Computed values

nickel titanium oxide Ni₂TiO₄ in Fd-3m / SevenNet-0 (machine-learned potential) / atomic volume: 10.7 Å^3/atom
W2MoSi6 in Fmmm / DFT-PBE (remark: doubtful: it includes the strain energy of another functional's geometry) / ΔHf: -0.38 eV per atom
wurtzite GaAs (11-20) in P6₃mc, t_film = 12.0 Å / HSE06@PBE / theoretical Eg: 1.71 eV [experiment: bulk GaAs (F-43m): band gap = 1.42 eV (300 K, bulk)]
strontium aluminum nitride Sr₃AlN₃ in P6₃/m / DFT-PBE / single-crystal elastic constant C44: 36.84 GPa / isotropic Poisson ratio (VRH): 0.249 / isotropic aggregate VP: 4.997 km/s / S-wave velocity of the polycrystalline material: 2.888 km/s / Debye temperature (elastic): 354.6 K
magnesium copper tin selenide MgCu₂SnSe₄ in C2/m / DFT-PBE / near-Fermi-level density of states (DOS, window half-width ≈ 0.2 eV): 0.408 states/eV per atom
rutile VO₂ (100) in P4₂/mnm, t_film = 4.5 Å / DFT (LDA) / average nearest-neighbor distance: 1.770 Å / slab thickness d between the centres of the outermost atoms: 4.187 Å / closest atom–atom distance: 1.767 Å
Zr3SnGeC3 in R3m / DFT-PBE / ΔHf: 0.11 eV per atom
Ga₂Al₂SbAs₃ in C2, Zn_Al center (next to 4 As), 1/12 substitution / DFT-PBEsol / length of lattice vector a: 8.195 Å / lattice parameter b: 11.60 Å / length of lattice vector c: 4.066 Å / average bond length at the dopant site (4 nearest neighbors): 2.475 Å / relative change in volume per atom: -0.308 %
AlBN₂ in Pmc2₁ / PBE+D3 / theoretical maximum gap around the Fermi energy: 4.098 eV / theoretical E_gap (HOMO-LUMO): 4.098 eV
Sn2SiGeO8 in Pmmm / BLYP / theoretical Eg: 0.00 eV
scheelite SrWO₄, vanadium at the W position, 1/4 substitution / HSEsol / theoretical maximum gap around the Fermi energy: 4.003 eV / theoretical E_gap (HOMO-LUMO): 0.745 eV / total spin magnetic moment of the cell: 1 Bohr magnetons / maximum atom-resolved spin moment: 0.254 Bohr magnetons
ordered Na₀.₇₅Li₀.₂₅I (10-10) in R-3m, t_film = 6.5 Å / DFT-PBE / E_vac − E_CBM: 2.46 eV
HfZrSi₂O₈ in I-4m2, In_Si center (site 2 of 2), 1/6 substitution / PW91 (remark: doubtful: the moment doesn't fit the electron count, so bands are partly filled on this k-mesh) / total spin magnetic moment of the cell: 0.528 Bohr magnetons / maximum atom-resolved spin moment: 0.070 Bohr magnetons
TiBrCl in P4/nmm, (100) surface, 9.2 Å film / DFT-PBE / average nearest-neighbor distance: 2.622 Å / slab thickness d between the centres of the outermost atoms: 7.761 Å / closest atom–atom distance: 2.523 Å
Al₂Cl₅F in I4/mmm / vdW-DF-cx / theoretical Eg: 0.72 eV
Li₂PbMgP₂O₈ in P-3, N_O center (2-fold site), dopant: N, 4.17% / HSE06@PBE / theoretical maximum gap around the Fermi energy: 2.843 eV / theoretical E_gap (HOMO-LUMO): 2.212 eV / total spin magnetic moment of the cell: 1 Bohr magnetons / maximum atom-resolved spin moment: 0.273 Bohr magnetons